First-principles data

Within DD-PBE0 on HSE06 geometries, a pair made of N incorporated on the O sublattice and the Ga self-interstitial in monoclinic gallium oxide (charge +1, spin 1/2, on the O site with 3 Ga at a mean 1.87 Å, about Cs symmetry, nucleus: O with 3 Ga at 1.84 to 1.98 Å, 3.08 Å from the atom with the most spin, mean of 2 alike) (remark: this charge is never the stable one) is found to have an a_iso(¹⁷O) of -77.7 MHz, an anisotropic ¹⁷O hyperfine coupling constant b (A∥ = a + 2b) of -12.0 MHz, a ¹⁷O quadrupolar coupling constant C_Q of 5.90 MHz and a net unpaired spin inside the atomic Voronoi polyhedron of 0.077 electrons.
A pair made of La incorporated on the Hf sublattice and H in an interstitial position in hafnium oxide (No. 29) (charge -1, spin 1/2, about C1 symmetry, nucleus: O with 2 Hf at 2.00 to 2.03 Å and 1 La at 2.40 Å, 2.47 Å from the atom with the most spin) was studied in HSE06 (remark: this charge is never the stable one; the electron may be partly the host's own), where its a_iso(¹⁷O) equals -8.90 MHz, its anisotropic ¹⁷O hyperfine coupling constant b (A∥ = a + 2b) equals -5.93 MHz, its ¹⁷O quadrupolar coupling constant C_Q equals 0.99 MHz, its η equals 0.86, its net unpaired spin inside the atomic Voronoi polyhedron equals 0.036 electrons and its s-orbital spin population in the atom's PAW sphere equals 0.001 electrons.
Au incorporated on the Zr sublattice in monoclinic zirconia (charge 0, spin 1/2, about C1 symmetry, nucleus: O with 3 Zr at 2.08 to 2.18 Å and 1 O at 2.38 Å, 2.38 Å from the atom with the most spin) was studied in DD-PBE0 on HSE06 geometries (remark: this charge is never the stable one), where its a_iso(¹⁷O) equals -33.0 MHz, its anisotropic ¹⁷O hyperfine coupling constant b (A∥ = a + 2b) equals -30.0 MHz, its ¹⁷O quadrupolar coupling constant C_Q equals -2.48 MHz and its net unpaired spin inside the atomic Voronoi polyhedron equals 0.180 electrons.
Within r2SCAN on HSE06 geometries, a pair made of Li incorporated on the Zn sublattice and Mg incorporated on the Zn sublattice in zincite (zinc oxide) (charge 0, spin 1/2, about Cs symmetry, nucleus: O with 4 Zn at 1.95 to 1.99 Å, 3.05 Å from the atom with the most spin, mean of 2 alike) (remark: in a test radical the isotropic part was over 25% off the all-electron value) is found to have an a_iso(¹⁷O) of -4.70 MHz and an anisotropic ¹⁷O hyperfine coupling constant b (A∥ = a + 2b) of -7.28 MHz.
Ir incorporated on the Al sublattice in alpha-alumina (No. 167) (charge -3, spin 1/2, about C1 symmetry, nucleus: O with 4 Al at 1.84 to 2.02 Å, 2.76 Å from the atom with the most spin) was studied in PBEsol on HSE06 geometries (remark: this charge is never the stable one), where its a_iso(¹⁷O) equals -76.6 MHz, its anisotropic ¹⁷O hyperfine coupling constant b (A∥ = a + 2b) equals -9.54 MHz, its ¹⁷O quadrupolar coupling constant C_Q equals 2.11 MHz and its net unpaired spin inside the atomic Voronoi polyhedron equals 0.083 electrons.
Bi incorporated on the Si sublattice in α-quartz silica (charge 0, spin 1/2, about C1 symmetry, nucleus: O with 1 Si at 1.61 Å and 1 Bi at 2.02 Å, 3.38 Å from the atom with the most spin) was studied in PBEsol on HSE06 geometries, where its a_iso(¹⁷O) equals -42.3 MHz, its anisotropic ¹⁷O hyperfine coupling constant b (A∥ = a + 2b) equals -17.9 MHz, its ¹⁷O quadrupolar coupling constant C_Q equals -5.60 MHz and its net unpaired spin inside the atomic Voronoi polyhedron equals 0.105 electrons.
Si on Ge's site next to a vacancy of Ge in rutile GeO2 (P42/mnm) (charge -3, spin 1/2, about C1 symmetry, nucleus: O with 1 Si at 1.80 Å and 2 Ge at 1.90 to 1.96 Å, 2.32 Å from the atom with the most spin) was studied in DD-PBE0 on HSE06 geometries, where its a_iso(¹⁷O) equals -29.0 MHz, its anisotropic ¹⁷O hyperfine coupling constant b (A∥ = a + 2b) equals -20.8 MHz, its ¹⁷O quadrupolar coupling constant C_Q equals 5.97 MHz and its net unpaired spin inside the atomic Voronoi polyhedron equals 0.114 electrons.
Within PBEsol on HSE06 geometries, Y incorporated on the Hf sublattice in ordered Hf0.5Zr0.5O2 (No. 7) (polar orthorhombic phase, Hf and Zr in alternate (001) planes, charge +1, spin 1, about C1 symmetry, nucleus: O with 2 Hf at 2.14 to 2.20 Å, 1 Zr at 2.32 Å and 1 O at 2.36 Å, with the most spin) (remark: a lower, rearranged state exists; the defect's images may have set the spin's place) is found to have an a_iso(¹⁷O) of -14.3 MHz, an anisotropic ¹⁷O hyperfine coupling constant b (A∥ = a + 2b) of -35.0 MHz, a ¹⁷O quadrupolar coupling constant C_Q of -6.21 MHz and a net unpaired spin inside the atomic Voronoi polyhedron of 0.481 electrons.
Within HSE06, a pair made of H in an interstitial position and H in an interstitial position in cubic yttrium oxide (No. 206) (charge +1, spin 1/2, about C1 symmetry, nucleus: O with 4 Y at 2.26 to 2.33 Å and 1 H at 2.33 Å, 2.33 Å from the atom with the most spin) (remark: this charge is never the stable one) is found to have an a_iso(¹⁷O) of -25.0 MHz, an anisotropic ¹⁷O hyperfine coupling constant b (A∥ = a + 2b) of -16.5 MHz, a ¹⁷O quadrupolar coupling constant C_Q of -1.46 MHz, a η of 0.55, a net unpaired spin inside the atomic Voronoi polyhedron of 0.097 electrons and a s-orbital spin population in the atom's PAW sphere of 0.004 electrons.
A pair made of Y incorporated on the Hf sublattice and H in an interstitial position in zircon-type hafnium silicate (charge -1, spin 1/2, about C1 symmetry, nucleus: O with 1 Si at 1.62 Å, 1 Hf at 2.14 Å and 1 Y at 2.25 Å, 1.99 Å from the atom with the most spin) was studied in PBEsol on HSE06 geometries (remark: this charge is never the stable one), where its a_iso(¹⁷O) equals -54.0 MHz, its anisotropic ¹⁷O hyperfine coupling constant b (A∥ = a + 2b) equals -12.2 MHz, its ¹⁷O quadrupolar coupling constant C_Q equals -2.60 MHz and its net unpaired spin inside the atomic Voronoi polyhedron equals 0.074 electrons.
Within DD-PBE0 on HSE06 geometries, a pair made of Al incorporated on the La sublattice and Zr incorporated on the La sublattice in hexagonal lanthanum oxide (No. 164) (charge 0, spin 1/2, about Cs symmetry, nucleus: O with 1 Zr at 2.05 Å and 3 La at 2.40 to 2.46 Å, 2.05 Å from the atom with the most spin, mean of 2 alike) (remark: this charge is never the stable one) is found to have an a_iso(¹⁷O) of -2.49 MHz, an anisotropic ¹⁷O hyperfine coupling constant b (A∥ = a + 2b) of -4.41 MHz, a ¹⁷O quadrupolar coupling constant C_Q of -0.56 MHz and a net unpaired spin inside the atomic Voronoi polyhedron of 0.062 electrons.